bare (100) face of W, one impact of a neutral 25 eV He atom, perpendicular impact on a slab at 0 K, lateral offsets of 0.81 Å from an uppermost W and 1.67 Å from W lying 1.5 Å below the top, depth positive below the highest host atom
functional: r2SCAN molecular dynamics
remark: one trajectory, not a mean
distance between the projectile and the closest atom at time 12.5 fs: 1.82 Å
distance between the projectile and the closest atom at time 14.6 fs: 1.56 Å
distance between the projectile and the closest atom at time 22.4 fs: 1.25 Å
distance between the projectile and the closest atom at time 27.5 fs: 1.06 Å
distance between the projectile and the closest atom at time 30.2 fs: 1.25 Å
distance between the projectile and the closest atom at time 41.2 fs: 2.03 Å

bare (100) face of Si with tilted dimers in p(2×2) periodicity, one impact of a neutral 25 eV Ar atom, normally incident on a substrate at 0 K, aimed 0.1 Å off the outermost silicon atom, along a line 0.10 Å from top-layer silicon and 1.82 Å from silicon 1.4 Å beneath the top, depths from the outermost substrate atom, negative on the vacuum side
functional: r2SCAN molecular dynamics
remark: one trajectory, not a mean
distance between the projectile and the closest atom at time 57.2 fs: 3.02 Å
distance between the projectile and the closest atom at time 98.5 fs: 3.34 Å
distance between the projectile and the closest atom at time 182.1 fs: 3.20 Å
distance between the projectile and the closest atom at time 260.1 fs: 3.10 Å
distance between the projectile and the closest atom at time 323.1 fs: 3.51 Å
distance between the projectile and the closest atom at time 383.1 fs: 4.20 Å